DD-PBE0 on HSE06 geometries predicts that a Ta dopant on a Ti site (TaTi) in rutile (TiO₂) (q = 0, S = 1/2, approximately C_2v symmetry) (remark: the defect's images may have set the spin's place) has a net spin magnetization summed over all O sites of 0.03 electrons, a net spin magnetization summed over all Ta sites of 0.00 electrons and a net spin magnetization summed over all Ti sites of 0.97 electrons.
HSE06 gives Tc on Ti's site in tetragonal SrTiO3 (I4/mcm) (charge -1, spin 1, about C2h symmetry) (remark: some of the distortion may be the host's own) a net spin magnetization summed over all O sites of 0.47 electrons, a net spin magnetization summed over all Sr sites of 0.00 electrons, a net spin magnetization summed over all Tc sites of 1.72 electrons and a net spin magnetization summed over all Ti sites of -0.18 electrons.